Calculated properties

A15 V3Ga (Pm-3n) by PBE → length of lattice vector a 4.784 angstrom [expt.: a = 4.83 Å (Cr3Si type)]
Yb2Ni12P7 (P-6) by rVV10 → net magnetization 0.00 Bohr magnetons per atom
L12-ordered CoPt3 by BEEF-vdW → bulk modulus 205 GPa
RbPb2Br5 (I4/mcm) by rVV10 → formation enthalpy -1.18 eV per atom